Computed values

Fe$_{3}$CoPt$_{4}$Ni$_{4}$ (Pmm2, no. 25), uniaxial strain ε = -1% along [100] by GGA-PBE → lattice constant a 3.688 Å, lattice constant b 3.776 Å, lattice constant c 11.11 Å, density 13.32 g/cm³, mean distance to the nearest neighbour 2.564 Å, shortest distance from Fe to its first shell of neighbours 2.490 Å